DFT results

r2SCAN+rVV10 run on BaNiGe (Pnma, orthorhombic) finished: bulk modulus K = 49 GPa
r²SCAN run on Pd8InTe2 (P4mm, tetragonal) finished: bulk modulus K = 142 GPa
r²SCAN run on stannic sulfide (SnS2) (I-42d, tetragonal) finished: bulk modulus K = 14 GPa; vs expt.: SnS2 (berndtite, P-3m1): bulk modulus 29 GPa (single crystal, linear P-V fit to 5 GPa, static compression)
r2SCAN+rVV10 run on Na3ErI6 (C2, monoclinic) finished: bulk modulus K = 13 GPa
r²SCAN run on La3ZnO6 (Cmc2_1, orthorhombic) finished: bulk modulus K = 110 GPa
r²SCAN run on Zn2OS (I-42d, tetragonal) finished: bulk modulus K = 108 GPa
r²SCAN run on GdGa3(BO3)4 (R32) finished: bulk modulus K = 195 GPa
r2SCAN+rVV10 run on Na2Mg5In3 (I4/mmm, tetragonal) finished: bulk modulus K = 30 GPa
r2SCAN+U run on W3O8 (Pbam) finished: bulk modulus K = 193 GPa
r²SCAN run on W2Ir2PtB5 (Imm2) finished: bulk modulus K = 307 GPa
r²SCAN run on Sr5Ag2O8 (Immm, orthorhombic) finished: bulk modulus K = 79 GPa
r²SCAN run on Fe3AlSi2 (P-3m1, trigonal) finished: bulk modulus K = 252 GPa